Calculated properties

formula & symmetry & case & theory & remark & result \\
\hline
Ni3C & R-3c & - & r2SCAN+rVV10//rev-vdW-DF2 & not checked against measurements & enthalpy of formation at 298 K (harmonic approximation) 0.059 eV per atom \\
adsorbed SiCl$_{4}$ on fluorinated bixbyite-phase Y$_{2}$O$_{3}$(111) with a bridging F density of 3.1 nm⁻² & - & coverage 0.52 per nm², reacted: split into SiCl3 (on O and Y) and Cl (on Y), 1 Si-Cl bond opened & r2SCAN+rVV10 & not checked against measurements; other products may be lower & ΔE$_{ads}$, reactive, from the gas phase (exothermic < 0) -3.27 eV \\
iPrOH adsorbed on Co(0001), with a full layer of H in fcc hollows & - & coverage 1.19 per nm², intact & r2SCAN+rVV10 & - & distortion energy of the surface on adsorption 0.01 eV; ΔE$_{def}$ of the adsorbate 0.00 eV; interaction energy of the deformed adsorbate and surface -0.38 eV; non-local dispersion part of the adsorption energy -0.27 eV \\
wurtzite-structure ZnO with 25% of its cation sites occupied by Be & - & (0001) film at +3% biaxial strain, one quasi-random Zn36Be12O48 cell, single domain & r2SCAN+rVV10 & this method missed its lab check & out-of-plane d$_{33}$,f of a substrate-clamped film 8.86 pm/V \\